Calculated properties

AlN, H_i-Ca_Al associate, charge -1, spin 1/2, about Cs symmetry, nucleus: N with 3 Al at 1.82 to 1.85 Å and 1 Ca at 2.21 Å, 2.13 Å from the atom with the most spin, mean of 2 alike by PBEsol on HSE06 geometries (remark: this charge is never the stable one) -> a_iso(¹⁴N) 14.3 MHz, axial part b of the ¹⁴N hyperfine interaction (A∥ = a_iso + 2b) 5.90 MHz, ¹⁴N NQCC -1.09 MHz, net unpaired spin inside the atomic Voronoi polyhedron 0.114 electrons